DFT results

- BiSb5SeTe8 [P1], point defect Va_Te^{×} (site 8 of 8), supercell size: 30 atoms: rVV10 calculated HOMO-LUMO gap 0.053 eV
- Fe3Ir [R-3m], point defect Au_Ir, 1/8 substitution: DFT-PBEsol lattice constant a 8.172 Å, lattice parameter c 2.569 Å, mean dopant-site bond length (CN = 8) 2.563 Å, change in average atomic volume 0.681 %
- NaSr3Sb2H [Immm]: SevenNet-0 (machine-learned potential) mean atomic volume 29.9 Å^3/atom
- CsCl-type VRu, point defect Fe_V, dopant: Fe, 12.5%: DFT-r2SCAN lattice constant a 2.992 Å, mean dopant-site bond length (CN = 8) 2.575 Å, change in average atomic volume 0.583 %
- vacancy-ordered double perovskite rubidium hafnium chloride [Fm-3m], (111) slab, slab thickness = 11.7 Å: DFT-PBEsol IP 6.90 eV
- Zr6NO2 [Pnnm], (001) surface, 14.6 Å film: DFT-PBEsol surface formation energy 1.91 J/m²
- TiMnCoGe [F-43m], point defect Mn_Ge^{×}, supercell size: 32 atoms: DFT-r2SCAN average outward relaxation of the first-neighbor shell around the defect -0.019 Å, greatest distance moved by any host atom 0.040 Å
- Ba2MgH6 [Fm-3m]: DFT-r2SCAN formation energy -0.55 eV atom⁻¹
- Hf2Zr2NbN5 [I4mm], (110) surface, 9.0 Å film: DFT-r2SCAN nearest-neighbor distance averaged over all atoms 2.173 Å, vertical distance between the film's topmost and bottommost nuclei 7.261 Å, min. internuclear distance 2.075 Å
- WIrCo2 [Cmcm], (010) surface, 8.9 Å film: optB88-vdW (remark: doubtful) vacuum work function 4.73 eV
- Ti4PtZn [P4/mmm], (101) slab, slab thickness = 8.9 Å: DFT-r2SCAN nearest-neighbor distance averaged over all atoms 2.673 Å, vertical distance between the film's topmost and bottommost nuclei 7.613 Å, min. internuclear distance 2.571 Å
- Ni2AuAgSn4 [C2/m], (010) slab, slab thickness = 4.1 Å: DFT-PBEsol (remark: doubtful) electronic DOS in a window of about ±0.2 eV centered on the Fermi energy 0.545 states/eV per atom
- Ag9Cu [P4/m]: r²SCAN+D3(BJ)-ATM+SOC electronic DOS in a window of about ±0.2 eV centered on the Fermi energy 0.261 states/eV per atom
- U2Cu4As5 [I4/mmm], (101) slab, slab thickness = 3.9 Å: SevenNet-l3i5 (machine-learned potential) surface formation energy 0.97 J/m²
- LaBiO2Br2 [P4mm]: r²SCAN+D3(BJ) calculated bandgap 2.52 eV
- In4AlP4Sb [I-4m2], (100) slab, slab thickness = 8.4 Å: DFT-PBEsol CBM depth below vacuum 4.04 eV
- YbPb3, (111) film, about 8 Å thick, with Sn for the outermost Pb: DFT-PBEsol nearest-neighbor distance averaged over all atoms 3.312 Å, height difference Δz between the highest and lowest atoms 5.392 Å, distance from a substituted site to the nearest host atom in the film 3.321 Å
- CaSn2Se3 [C2/m], (010) surface, 12.7 Å film: DFT-PBEsol calculated bandgap 0.40 eV
- TaRu2Rh [P4/mmm], point defect Rh_Ru^{×}, 32-atom cell, μi = μi(pure element): DFT-PBEsol formation energy -0.59 eV
- InGaSb2 [Pmc21], (110) slab, slab thickness = 7.7 Å: DFT-r2SCAN IP 4.78 eV
- ZrNbMn4 [P-3m1], (10-10) slab, slab thickness = 8.3 Å: DFT-r2SCAN net spin moment 1.45 μB/atom
- Ba5Pd2Sn [Fmmm], point defect Va_Pd^{×} (site 2 of 2), supercell size: 32 atoms: DFT-PBEsol greatest distance moved by any host atom 0.192 Å
- Y2Pd6PS7 [Cm], dopants close together: PET-OMat-S (machine-learned potential) binding energy Eb of the defect pair (negative for attraction) 0.051 eV
- barium bismuth oxyborate [C2/m], point defect Va_Bi^{×}, 42-atom cell, μi = μi(pure element): DFT-r2SCAN formation energy 5.58 eV